{"compound": "GdRuGe", "space_group": "Pnma", "method": "r²SCAN", "electric field gradient (EFG) Vzz at gadolinium nuclei [×10²¹ V/m²]": 6.85, "asymmetry parameter of the electric field gradient at Gd": 0.54, "magnitude of the Gd quadrupole coupling constant [MHz]": 210, "highest-frequency Gd NQR line [MHz]": 110, "electric field gradient (EFG) Vzz at ruthenium nuclei [×10²¹ V/m²]": 6.72, "asymmetry parameter of the electric field gradient at Ru": 0.25}
{"compound": "Au₂Cu₂Pd₃", "space_group": "C2/m", "method": "r²SCAN", "electric field gradient (EFG) Vzz at copper nuclei [×10²¹ V/m²]": 1.07, "asymmetry parameter of the electric field gradient at Cu": 0.62, "magnitude of the Cu quadrupole coupling constant [MHz]": 5.67, "highest-frequency Cu NQR line [MHz]": 3.01}
{"compound": "ordered Hf₀.₈₇₅Zr₀.₁₂₅O₂", "space_group": "P-1", "method": "r²SCAN", "electric field gradient (EFG) Vzz at zirconium nuclei [×10²¹ V/m²]": 5.54, "asymmetry parameter of the electric field gradient at Zr": 0.06, "magnitude of the Zr quadrupole coupling constant [MHz]": 23.6, "highest-frequency Zr NQR line [MHz]": 7.06}
{"compound": "Cr₄InAgS₈ thiospinel", "method": "r²SCAN", "electric field gradient (EFG) Vzz at silver nuclei [×10²¹ V/m²]": 0.00, "electric field gradient (EFG) Vzz at indium nuclei [×10²¹ V/m²]": 0.00, "electric field gradient (EFG) Vzz at chromium nuclei [×10²¹ V/m²]": -1.23, "asymmetry parameter of the electric field gradient at Cr": 0.00, "magnitude of the Cr quadrupole coupling constant [MHz]": 4.45, "highest-frequency Cr NQR line [MHz]": 2.23}